Simulation summary

(111)-oriented silicon in which every top surface atom carries one H atom, etch step (*Si)SiF3 + HCl(g) → *SiH + SiClF3(g) (HCl breaking the last Si-Si back bond), 1.15 nm² cell by transition-state theory on rev-vdW-DF2//r2SCAN+rVV10 (remark: r2SCAN+rVV10 missed its lab check on barriers) => log10 of the reaction rate per free site in s⁻¹ from the gas phase at 1 Torr and 25 °C -20.7, log10 of the reaction rate per free site in s⁻¹ from the gas phase at 1 Torr and 250 °C -10.8, log10 of the reaction rate per free site in s⁻¹ from the gas phase at 1 Torr and 600 °C -5.4, log₁₀ of the surface reaction rate constant k (s⁻¹) from the adsorbed state at 25 °C -14.3, log₁₀ of the surface reaction rate constant k (s⁻¹) from the adsorbed state at 250 °C -3.4
α-quartz SiO2(0001) with 9.7 geminal silanols per nm², reaction O-H* + HfCl4 → O-HfCl3* + HCl (first ligand exchange), 1.44 nm² cell by transition-state theory on RPBE//r2SCAN+rVV10 (remark: r2SCAN+rVV10 missed its lab check on barriers; a higher saddle may lie on the way; the products lie above the transition state) => log10 of the reaction rate per free site in s⁻¹ from the gas at 1 Torr and 100 °C -12.9, log10 of the reaction rate per free site in s⁻¹ from the gas at 1 Torr and 200 °C -10.1, log10 of the reaction rate per free site in s⁻¹ from the gas at 1 Torr and 300 °C -8.3, log10 of the reaction rate per free site in s⁻¹ from the gas at 1 Torr and 400 °C -7.0
Si(110) surface with its remaining dangling bonds terminated by H, reaction SiHCl3(g) → SiHCl2* + Cl* (dissociative adsorption) at two bonded surface atoms (bare Ge and bare Ge), 1.25 nm² cell by transition-state theory on r2SCAN+rVV10 (remark: this method missed its lab check on barriers) => log10 of the reaction rate per free site in s⁻¹ from the gas at 1 Torr and 400 °C -0.1, log10 of the reaction rate per free site in s⁻¹ from the gas at 1 Torr and 600 °C 0.2, log10 of the reaction rate per free site in s⁻¹ from the gas at 1 Torr and 800 °C 0.4, log10 of the reaction rate per free site in s⁻¹ from the gas at 1 Torr and 1000 °C 0.6, log10 k (s⁻¹) for barrier crossing from the adsorbed state, 400 °C 8.5, log10 k (s⁻¹) for barrier crossing from the adsorbed state, 600 °C 9.2
dimer-reconstructed Ge(100)-(2×1) surface with each dimer atom capped by one H, etch step (*Ge)2(*GeH)GeH + H2O(g) → (*Ge)(*GeH)GeH(OH) + *GeH (H2O breaking the Ge-Ge back bond), 1.28 nm² cell by transition-state theory on rev-vdW-DF2//r2SCAN+rVV10 (remark: r2SCAN+rVV10 missed its lab check on barriers) => log10 of the reaction rate per free site (s⁻¹) from the gas at 1 Torr and 25 °C -19.7, log10 of the reaction rate per free site (s⁻¹) from the gas at 1 Torr and 250 °C -10.2, log10 of the reaction rate per free site (s⁻¹) from the gas at 1 Torr and 600 °C -5.0, log10 k (k in s⁻¹) at 25 °C, starting from the adsorbed state -13.5, log10 k (k in s⁻¹) at 250 °C, starting from the adsorbed state -3.0
otherwise H-terminated Si(001)-(2×1), reaction SiHCl3(g) → SiHCl2* + Cl* (dissociative adsorption; SiHCl2 goes to the C atom and Cl to the Si atom) at the two atoms of one dimer (bare Si and bare C), 2.36 nm² cell by transition-state theory on rev-vdW-DF2//r2SCAN+rVV10 (remark: r2SCAN+rVV10 missed its lab check on barriers) => log10 of the reaction rate per free site in s⁻¹ from the gas at 1 Torr and 400 °C 1.8, log10 of the reaction rate per free site in s⁻¹ from the gas at 1 Torr and 600 °C 1.8, log10 of the reaction rate per free site in s⁻¹ from the gas at 1 Torr and 800 °C 1.8, log10 of the reaction rate per free site in s⁻¹ from the gas at 1 Torr and 1000 °C 1.8, log10 k (s⁻¹) for barrier crossing from the adsorbed state, 400 °C 10.2, log10 k (s⁻¹) for barrier crossing from the adsorbed state, 600 °C 10.6
H-terminated Si(001)-(2×1) apart from the reaction site, with one As atom in the nearest equivalent top-layer site not bonded to the reaction site, reaction SiH2Cl2(g) → SiH2Cl* + Cl* (dissociative adsorption) at the two atoms of one dimer (bare Si and bare Si), no H on As, 2.36 nm² cell by transition-state theory on rev-vdW-DF2//r2SCAN+rVV10 (remark: r2SCAN+rVV10 missed its lab check on barriers) => log10 of the reaction rate per free site in s⁻¹ from the gas at 1 Torr and 400 °C 3.0, log10 of the reaction rate per free site in s⁻¹ from the gas at 1 Torr and 600 °C 2.7, log10 of the reaction rate per free site in s⁻¹ from the gas at 1 Torr and 800 °C 2.5, log10 of the reaction rate per free site in s⁻¹ from the gas at 1 Torr and 1000 °C 2.4, log10 k (s⁻¹) for barrier crossing from the adsorbed state, 400 °C 11.2, log10 k (s⁻¹) for barrier crossing from the adsorbed state, 600 °C 11.3
bare amorphous Al2O3, ligand transfer O* + SO2Cl2 → O-SO2Cl* + Cl*, which hands Cl to a top Al atom (originally bonded to 3 O), 1.11 nm² cell by transition-state theory on RPBE//r2SCAN+rVV10 (remark: not checked against measurements; a higher saddle may lie on the way; one patch of a glass that a learned potential made) => log10 of the reaction rate per free site (s⁻¹) from the gas at 1 Torr and 150 °C -6.2, log10 of the reaction rate per free site (s⁻¹) from the gas at 1 Torr and 250 °C -4.9, log10 of the reaction rate per free site (s⁻¹) from the gas at 1 Torr and 350 °C -4.0
bare a-HfO2 slab, etch step *HfBr + HBr(g) → *HfBr-Br + H (on 1 O) (HBr splitting its H-Br bond; once the site has reacted with 1 HBr), 1.19 nm² cell by transition-state theory on RPBE//r2SCAN+rVV10 (remark: not checked against measurements; a barrierless path may exist; a lower path may exist; one patch of a glass that a learned potential made) => log10 of the reaction rate per free site (s⁻¹) from the gas at 1 Torr and 25 °C -11.1, log10 of the reaction rate per free site (s⁻¹) from the gas at 1 Torr and 250 °C -5.7, log10 of the reaction rate per free site (s⁻¹) from the gas at 1 Torr and 600 °C -2.7
β-Si3N4(0001) with 6.0 NH2 and 6.0 NH per nm², etch step (*N)2(*NH)Si(OH) + HF(g) → (*N)2SiF(OH)···*NH2 (HF adding across the Si-N back bond (to *NH)), 1.50 nm² cell by transition-state theory on HSE06-D3(BJ)//r2SCAN+rVV10 with a ωB97M-V cluster correction (remark: r2SCAN+rVV10 missed its lab check on barriers; a higher saddle may lie on the way) => log10 of the reaction rate per free site in s⁻¹ from the gas phase at 1 Torr and 250 °C -5.1, log10 of the reaction rate per free site in s⁻¹ from the gas phase at 1 Torr and 600 °C -2.1, log₁₀ of the surface reaction rate constant k (s⁻¹) from the adsorbed state at 25 °C -11.4, log₁₀ of the surface reaction rate constant k (s⁻¹) from the adsorbed state at 250 °C -1.3, log₁₀ of the surface reaction rate constant k (s⁻¹) from the adsorbed state at 600 °C 4.0
H-covered AlN(0001)-2×2 with N adatoms, reaction Ga(CH3)3(g) + H* → Ga(CH3)2* + CH4(g) (exchange with a surface group; the molecule's C atom bonds to the surface group's H atom, and the rest of the molecule stays on the surface) at a surface N adatom, 1.00 nm² cell by transition-state theory on RPBE//r2SCAN+rVV10 (remark: not checked against measurements; a higher saddle may lie on the way) => log10 of the reaction rate per free site in s⁻¹ from the gas at 1 Torr and 1100 °C -4.7, log10 of the reaction rate per free site in s⁻¹ from the gas at 1 Torr and 1350 °C -3.8, log10 of the reaction rate per free site in s⁻¹ from the gas at 1 Torr and 1600 °C -3.1
HfF4(100) surface, ligand transfer F* + BBr3 → Br* + BFBr2, which hands Br to a top Hf atom (originally bonded to 6 F), 1.52 nm² cell by transition-state theory on RPBE//r2SCAN+rVV10 (remark: r2SCAN+rVV10 missed its lab check on barriers; a lower path may exist) => log10 of the reaction rate per free site (s⁻¹) from the gas at 1 Torr and 150 °C -9.0, log10 of the reaction rate per free site (s⁻¹) from the gas at 1 Torr and 250 °C -7.2, log10 of the reaction rate per free site (s⁻¹) from the gas at 1 Torr and 350 °C -5.9